Simulation summary

Zr3Si3N8 [P-6], on the lattice of Ge3Si3N8; DFT (r2SCAN); computed direct band gap 1.523 eV
MgCaF4 [P4/mmm], +2% biaxial strain in the (100) plane; DFT-PBE; computed direct band gap 6.181 eV
perovskite potassium magnesium fluoride [Pm-3m]; hybrid DFT (HSE06); computed direct band gap 9.885 eV
Cu2ZnO4 [I41/amd], -1% biaxial strain in the (110) plane; DFT-PBE; computed direct band gap 0.482 eV
Sb2Te2Se, sheet, +2% biaxial strain in its plane; DFT-PBE; computed direct band gap 0.873 eV
GeBi3SbS7 [P3m1], -1% biaxial strain in the (0001) plane; rev-vdW-DF2; computed direct band gap 0.565 eV
ZnCd2CaO4 [P3m1]; PW91; computed direct band gap 0.503 eV
rhombohedral barium titanate [R3m], +0.8% uniaxial strain along [0001]; GW (G0W0@LDA); computed direct band gap 4.418 eV [measured: unstrained BaTiO3 (tetragonal, P4mm): smallest direct gap = 3.05 eV (single crystal, 298 K, from k^2 extrapolation, optical absorption edge)]